Calculated properties

Nb2Mn3Be [R-3m], (10-11) surface, no spin / DFT-PBEsol / specific surface energy: 3.18 J/m2
orthorhombic BaTi2PdAs4 [Cmcm, no. 63] / DFT-r2SCAN / mean atomic volume: 21.4 A^3/atom
tetragonal Fe6PdCuAl8 [P4/mmm, no. 123] / DFT-r2SCAN / density: 5.88 g cm⁻³ / decomposition energy ΔE_d (compound minus competing phases): 27 meV atom⁻¹ / cohesive energy per atom: 4.35 eV atom⁻¹ / DOS at the Fermi level: 0.47 per eV per atom
monoclinic OsSe6 [P21, no. 4] / r²SCAN+rVV10 / theoretical minimum direct band gap: 0.22 eV
NiOsO4 [I41md] / r²SCAN+U / magnetic moment: 0.01 μ_B/atom
Ti3Ag2Ge3 [Pmmn] / DFT-r2SCAN / density: 7.24 g cm⁻³ / decomposition energy ΔE_d (compound minus competing phases): 62 meV atom⁻¹ / cohesive energy per atom: 4.36 eV atom⁻¹ / DOS at the Fermi level: 0.38 per eV per atom
orthorhombic MnPdSi [Pnma, no. 62] / DFT-r2SCAN / spin-spiral energy gain over the lowest collinear state: 0.0 meV per magnetic atom / spin rotation per unit length along the spiral propagation direction: 0 ° per nm / spin-spiral turn angle between the closest neighbors that turn, measured from collinear alignment: 0.00 degrees
CsScO2 [I-42d] / DFT-r2SCAN / formation energy from the elements: -2.92 eV atom⁻¹
rhombohedral Ge3SiTe5 [R-3m, no. 166] / r²SCAN+rVV10 / mean atomic volume: 28.9 A^3/atom
monoclinic BaCoInO4 [P21/c, no. 14] / r²SCAN+U / magnetic moment: 0.00 μ_B/atom
hexagonal CaNiMoO6 [P-6c2, no. 188] / r²SCAN+U / formation energy from the elements: -1.88 eV atom⁻¹
Cd2BeTe3 [C2] / r²SCAN+rVV10 / magnetic moment: 0.00 μ_B/atom
orthorhombic gallium orthophosphate [Cmcm, no. 63], NSP calculation / DFT-r2SCAN / density: 4.14 g cm⁻³ / cohesive energy per atom: 5.16 eV atom⁻¹ [experiment: GaPO4 (trigonal, P3121): density 3.567 g/cm³]
Nb3N2 [C2/m] / DFT-r2SCAN / formation energy from the elements: -1.11 eV atom⁻¹
Cu3Zn3In [P21/m] / PET-MAD, harmonic, on a structure that the potential relaxed and DFT didn't / lowest Γ-point optical phonon frequency from a machine-learned potential (negative if imaginary): 10 1/cm / maximum phonon frequency at Γ from a machine-learned interatomic potential (no NAC): 235 1/cm / lowest cell-doubling zone-boundary phonon frequency (MLIP, imaginary modes shown as negative): 4 1/cm / largest imaginary phonon frequency from a machine-learning potential (given as negative, 0 if none): 0 1/cm / upper limit of the phonon spectrum predicted by an ML potential: 235 1/cm / ⟨ω_ph⟩ (ML potential): 138 1/cm
orthorhombic tetrafluorosilane [Pbcn, no. 60] / DFT-r2SCAN / bulk modulus B: 8 GPa
trigonal TiCoNi2Sb4 [P-3m1, no. 164] / r²SCAN+rVV10 / formation energy from the elements: -0.28 eV atom⁻¹
Ta2V4InSn [P4/mmm], (113) surface / DFT-r2SCAN / specific surface energy: 2.04 J/m2
monoclinic Na3BI6 [C2/m, no. 12], (11-2) face / DFT-r2SCAN / specific surface energy: 0.09 J/m2
orthorhombic copper(II) stannate [Ibca, no. 73] / r²SCANh / mean atomic volume: 11.5 A^3/atom
Cr2ReO6 [P42/mnm] / r²SCAN+U / density: 6.94 g cm⁻³ / decomposition energy ΔE_d (compound minus competing phases): 11 meV atom⁻¹
monoclinic Cu3FeRh4O9 [C2/m, no. 12] / r²SCAN+U (remark: the magnetic order is undecided) / magnetic moment: 0.29 μ_B/atom
CdMnGeO4 [Pnma] / r²SCAN+U+rVV10 / mean atomic volume: 12.9 A^3/atom
BiNbO5 [P-1] / r²SCAN+rVV10 / largest local moment: 0.58 μB / spontaneous magnetization: 0.02 T / FM stabilisation energy against the most favourable competing order: -9 meV per magnetic atom